Simulation summary

With r2SCAN, we obtain for MgTi5Pt6 in Immm a plasma frequency of 3.09 eV, a rms Fermi velocity of 3.00 ×10⁵ m/s, a resistivity times mean free path of 18.0 ×10⁻¹⁶ Ω m², a lowest plasma frequency of 2.82 eV, a highest plasma frequency of 3.50 eV and a resistivity times mean free path along best axis of 12.5 ×10⁻¹⁶ Ω m². With r2SCAN, we obtain for La4PdC in C2/c a plasma frequency of 1.81 eV, a rms Fermi velocity of 2.05 ×10⁵ m/s, a resistivity times mean free path of 33.2 ×10⁻¹⁶ Ω m², a lowest plasma frequency of 1.66 eV, a highest plasma frequency of 1.99 eV and a resistivity times mean free path along best axis of 28.7 ×10⁻¹⁶ Ω m². With r2SCAN, we obtain for Zr2TaAl in Pmmm a plasma frequency of 4.50 eV, a rms Fermi velocity of 4.53 ×10⁵ m/s, a resistivity times mean free path of 11.5 ×10⁻¹⁶ Ω m², a lowest plasma frequency of 2.94 eV, a highest plasma frequency of 6.08 eV and a resistivity times mean free path along best axis of 6.49 ×10⁻¹⁶ Ω m². With r2SCAN, we obtain for La6Al2Ge in P-62m a plasma frequency of 1.74 eV, a rms Fermi velocity of 2.37 ×10⁵ m/s, a resistivity times mean free path of 41.8 ×10⁻¹⁶ Ω m², a lowest plasma frequency of 1.51 eV, a highest plasma frequency of 2.13 eV and a resistivity times mean free path along best axis of 29.2 ×10⁻¹⁶ Ω m². With r2SCAN, we obtain for Ni3PtCu3 in P6_3/m a plasma frequency of 4.34 eV, a rms Fermi velocity of 3.16 ×10⁵ m/s, a resistivity times mean free path of 11.5 ×10⁻¹⁶ Ω m², a lowest plasma frequency of 4.26 eV, a highest plasma frequency of 4.38 eV and a resistivity times mean free path along best axis of 11.3 ×10⁻¹⁶ Ω m². Calculations on Y2Sc2BCl5 in C2/m with r2SCAN yield a plasma frequency of 2.16 eV, a rms Fermi velocity of 3.37 ×10⁵ m/s, a resistivity times mean free path of 37.3 ×10⁻¹⁶ Ω m², a lowest plasma frequency of 0.84 eV, a highest plasma frequency of 3.49 eV and a resistivity times mean free path along best axis of 14.5 ×10⁻¹⁶ Ω m². Calculations on Ca8NiAg2 in C2/m with r2SCAN yield a plasma frequency of 3.09 eV, a rms Fermi velocity of 4.08 ×10⁵ m/s, a resistivity times mean free path of 22.9 ×10⁻¹⁶ Ω m², a lowest plasma frequency of 2.72 eV, a highest plasma frequency of 3.52 eV and a resistivity times mean free path along best axis of 18.3 ×10⁻¹⁶ Ω m². Calculations on CuIn2 in C2/c with r2SCAN yield a plasma frequency of 9.06 eV, a rms Fermi velocity of 13.4 ×10⁵ m/s, a resistivity times mean free path of 8.40 ×10⁻¹⁶ Ω m², a lowest plasma frequency of 8.96 eV, a highest plasma frequency of 9.22 eV and a resistivity times mean free path along best axis of 7.98 ×10⁻¹⁶ Ω m². Calculations on Ca2Ir3AlSi4 in P-4m2 with r2SCAN yield a plasma frequency of 4.49 eV, a rms Fermi velocity of 5.12 ×10⁵ m/s, a resistivity times mean free path of 13.2 ×10⁻¹⁶ Ω m², a lowest plasma frequency of 2.83 eV, a highest plasma frequency of 5.13 eV and a resistivity times mean free path along best axis of 10.2 ×10⁻¹⁶ Ω m². Calculations on Ta2IrTe6 in C2/m with r2SCAN+rVV10 yield a plasma frequency of 2.81 eV, a rms Fermi velocity of 4.29 ×10⁵ m/s, a resistivity times mean free path of 28.0 ×10⁻¹⁶ Ω m², a lowest plasma frequency of 1.66 eV, a highest plasma frequency of 4.00 eV and a resistivity times mean free path along best axis of 14.1 ×10⁻¹⁶ Ω m². With r2SCAN, we obtain for La3CoSn7 in Amm2 a plasma frequency of 3.13 eV, a rms Fermi velocity of 5.19 ×10⁵ m/s, a resistivity times mean free path of 28.1 ×10⁻¹⁶ Ω m², a lowest plasma frequency of 1.58 eV, a highest plasma frequency of 3.79 eV and a resistivity times mean free path along best axis of 20.2 ×10⁻¹⁶ Ω m². With r2SCAN, we obtain for Sc6P2Se3S in C2/m a plasma frequency of 3.60 eV, a rms Fermi velocity of 4.94 ×10⁵ m/s, a resistivity times mean free path of 19.7 ×10⁻¹⁶ Ω m², a lowest plasma frequency of 2.83 eV, a highest plasma frequency of 4.11 eV and a resistivity times mean free path along best axis of 15.6 ×10⁻¹⁶ Ω m². With r2SCAN, we obtain for Li2Ti2Ir2GaSi in P-4m2 a plasma frequency of 2.69 eV, a rms Fermi velocity of 1.95 ×10⁵ m/s, a resistivity times mean free path of 14.2 ×10⁻¹⁶ Ω m², a lowest plasma frequency of 2.64 eV, a highest plasma frequency of 2.72 eV and a resistivity times mean free path along best axis of 13.6 ×10⁻¹⁶ Ω m². Calculations on AgRh2F11 in I4/mcm with r2SCAN yield a plasma frequency of 0.52 eV, a rms Fermi velocity of 0.60 ×10⁵ m/s, a resistivity times mean free path of 113 ×10⁻¹⁶ Ω m², a lowest plasma frequency of 0.47 eV, a highest plasma frequency of 0.55 eV and a resistivity times mean free path along best axis of 106 ×10⁻¹⁶ Ω m². Calculations on Sc8Fe2Au in C2/m with r2SCAN yield a plasma frequency of 1.28 eV, a rms Fermi velocity of 1.42 ×10⁵ m/s, a resistivity times mean free path of 47.1 ×10⁻¹⁶ Ω m², a lowest plasma frequency of 1.10 eV, a highest plasma frequency of 1.53 eV and a resistivity times mean free path along best axis of 36.5 ×10⁻¹⁶ Ω m². With r2SCAN, we obtain for MgMnPdPt in I-4m2 a plasma frequency of 3.79 eV, a rms Fermi velocity of 6.17 ×10⁵ m/s, a resistivity times mean free path of 22.3 ×10⁻¹⁶ Ω m², a lowest plasma frequency of 3.60 eV, a highest plasma frequency of 4.13 eV and a resistivity times mean free path along best axis of 18.7 ×10⁻¹⁶ Ω m². Calculations on Y2Zr4Zn3N3 in C2/c with r2SCAN yield a plasma frequency of 2.32 eV, a rms Fermi velocity of 3.09 ×10⁵ m/s, a resistivity times mean free path of 30.9 ×10⁻¹⁶ Ω m², a lowest plasma frequency of 1.35 eV, a highest plasma frequency of 2.69 eV and a resistivity times mean free path along best axis of 24.1 ×10⁻¹⁶ Ω m². Calculations on Co2RuIr2 in P-3m1 with r2SCAN yield a plasma frequency of 6.23 eV, a rms Fermi velocity of 4.85 ×10⁵ m/s, a resistivity times mean free path of 6.68 ×10⁻¹⁶ Ω m², a lowest plasma frequency of 3.23 eV, a highest plasma frequency of 7.28 eV and a resistivity times mean free path along best axis of 5.01 ×10⁻¹⁶ Ω m². With r2SCAN, we obtain for Ag6GaAl in P4/mmm a plasma frequency of 7.95 eV, a rms Fermi velocity of 11.9 ×10⁵ m/s, a resistivity times mean free path of 9.58 ×10⁻¹⁶ Ω m², a lowest plasma frequency of 7.94 eV, a highest plasma frequency of 7.95 eV and a resistivity times mean free path along best axis of 9.42 ×10⁻¹⁶ Ω m². Calculations on Pt2Zn2Ga in P-3m1 with r2SCAN yield a plasma frequency of 6.84 eV, a rms Fermi velocity of 8.63 ×10⁵ m/s, a resistivity times mean free path of 9.56 ×10⁻¹⁶ Ω m², a lowest plasma frequency of 5.89 eV, a highest plasma frequency of 7.27 eV and a resistivity times mean free path along best axis of 8.54 ×10⁻¹⁶ Ω m². Calculations on ScZrCo in Cmc21 with r2SCAN yield a plasma frequency of 2.33 eV, a rms Fermi velocity of 2.08 ×10⁵ m/s, a resistivity times mean free path of 20.2 ×10⁻¹⁶ Ω m², a lowest plasma frequency of 2.11 eV, a highest plasma frequency of 2.52 eV and a resistivity times mean free path along best axis of 16.2 ×10⁻¹⁶ Ω m². Calculations on Sc5RhZn4 in P4/mmm with r2SCAN yield a plasma frequency of 4.54 eV, a rms Fermi velocity of 4.56 ×10⁵ m/s, a resistivity times mean free path of 11.6 ×10⁻¹⁶ Ω m², a lowest plasma frequency of 4.18 eV, a highest plasma frequency of 4.71 eV and a resistivity times mean free path along best axis of 11.0 ×10⁻¹⁶ Ω m². Calculations on K2Pa2USe6 in C2/m with r2SCAN+rVV10 yield a plasma frequency of 0.46 eV, a rms Fermi velocity of 1.19 ×10⁵ m/s, a resistivity times mean free path of 319 ×10⁻¹⁶ Ω m², a lowest plasma frequency of 0.38 eV, a highest plasma frequency of 0.55 eV and a resistivity times mean free path along best axis of 225 ×10⁻¹⁶ Ω m². With r2SCAN, we obtain for Ti2PtAs2 in P6_3/mmc a plasma frequency of 1.91 eV, a rms Fermi velocity of 2.66 ×10⁵ m/s, a resistivity times mean free path of 39.7 ×10⁻¹⁶ Ω m², a lowest plasma frequency of 1.78 eV, a highest plasma frequency of 2.14 eV and a resistivity times mean free path along best axis of 32.4 ×10⁻¹⁶ Ω m².